Computed values

Zr$_5$NiBi$_3$ intermetallic (P6$_3$/mcm) / a learned potential, at 300 K with vibrations, on a structure that the potential relaxed and DFT didn't / volume at 300 K from a machine-learned potential including vibrational effects: 21.42 Å³/atom
In2Te2S (Cc) / r2SCAN+rVV10 / cell volume per atom: 33.0 Å³/atom
Cs$_2$KBi intermetallic (P6$_3$/mmc) / HSE06 / theoretical smallest direct band-gap energy E$_g$,dir: 0.62 eV
Li$_2$Mg$_2$In$_3$P$_5$ (lithium magnesium indium phosphide) (I$\bar{4}$m2) / r2SCAN, static, by perturbation theory / powder-averaged static SHG coefficient: 42.60 pm/V / max. static d$_{eff}$ (all polarizations parallel): 58.21 pm/V
NaLiBa$_2$F$_6$ (sodium lithium barium fluoride) (Fm$\bar{3}$m) / r²SCAN / total magnetic moment per atom: 0.00 μB/atom
YAl$_2$C$_2$ (yttrium aluminum carbide) (P$\bar{3}$m1) / r²SCAN / formation energy per atom: -0.14 eV per atom
CaNiSiN (P4/nmm) / r²SCAN / cell volume per atom: 13.9 Å³/atom
LuCd$_2$InS$_4$ (lutetium cadmium indium sulfide) (P$\bar{3}$m1) / r²SCAN / CBM effective mass: 0.22 m0